Calculated properties

With r2SCAN+rVV10, we obtain for tetragonal Hf$_2$Si(001)/orthorhombic PbBr$_2$(100) a shortest nearest-neighbor distance across the interface of 2.65 angstrom and an interfacial dipole of -1.28 eV.
With r2SCAN+rVV10, we obtain for I4/mcm Mo5Si3(101) on P4/ncc Sr3SiO5(110) a shortest nearest-neighbor distance across the interface of 1.96 angstrom and an interfacial dipole of 2.69 eV.
Calculations on hexagonal Ti(0001)/hexagonal CdSe(0001)A with r2SCAN+rVV10 yield a shortest nearest-neighbor distance across the interface of 2.40 angstrom and an interfacial dipole of 0.41 eV.
Calculations on cubic ZrIr$_3$(100)/tetragonal HgCdTe$_2$(001) [zincblende (100)] with r2SCAN+rVV10 yield a shortest nearest-neighbor distance across the interface of 2.60 angstrom and an interfacial dipole of 0.80 eV.
With r2SCAN+rVV10, we obtain for hexagonal NiSb(10$\bar{1}$0)/orthorhombic NdRhO$_3$(100) a shortest nearest-neighbor distance across the interface of 2.14 angstrom and an interfacial dipole of 0.19 eV.
Calculations on cubic YSb(100)/tetragonal Ba$_2$PbO$_4$(001) with r2SCAN+rVV10 yield a shortest nearest-neighbor distance across the interface of 2.08 angstrom and an interfacial dipole of 1.64 eV.
With r2SCAN+rVV10, we obtain for cubic LaTe(100)/hexagonal InGaO$_3$(10$\bar{1}$2) a shortest nearest-neighbor distance across the interface of 2.22 angstrom and an interfacial dipole of -2.64 eV.
Calculations on hexagonal ZrB$_2$(11$\bar{2}$0)/HfO$_2$(100) [Pca2$_1$] with r2SCAN+rVV10 yield a shortest nearest-neighbor distance across the interface of 2.03 angstrom and an interfacial dipole of -0.84 eV.
Calculations on orthorhombic ZrSi(010)/cubic Mg$_3$P$_2$(100) with r2SCAN+rVV10 yield a shortest nearest-neighbor distance across the interface of 2.31 angstrom and an interfacial dipole of -0.04 eV.
With r2SCAN+rVV10, we obtain for Cmcm Pd3Te2(021) on Ibam SiSe2(100) a shortest nearest-neighbor distance across the interface of 2.55 angstrom.
Calculations on cubic LaS(100)/orthorhombic Sr$_2$SnS$_4$(100) with r2SCAN+rVV10 yield a shortest nearest-neighbor distance across the interface of 2.78 angstrom and an interfacial dipole of -0.35 eV.
With r2SCAN+rVV10, we obtain for cubic HfMo$_2$(111)/monoclinic Y$_2$GeO$_5$(20$\bar{1}$) a shortest nearest-neighbor distance across the interface of 1.98 angstrom and an interfacial dipole of 0.57 eV.
With r2SCAN+rVV10, we obtain for trigonal HfTe$_2$(0001)/orthorhombic SrZnO$_2$(001) a shortest nearest-neighbor distance across the interface of 2.99 angstrom and an interfacial dipole of -0.06 eV.
With r2SCAN+rVV10, we obtain for Cmcm HfGe2(001) on I4/mmm OsAl2(101) a shortest nearest-neighbor distance across the interface of 2.51 angstrom and an interfacial dipole of -0.06 eV.
Calculations on cubic Al(100)/monoclinic ZrO$_2$(111) with r2SCAN+rVV10 yield a shortest nearest-neighbor distance across the interface of 1.81 angstrom and an interfacial dipole of 0.99 eV.
With r2SCAN+rVV10, we obtain for hexagonal Zn(0001)/cubic SiGe(110) a shortest nearest-neighbor distance across the interface of 2.41 angstrom and an interfacial dipole of -0.75 eV.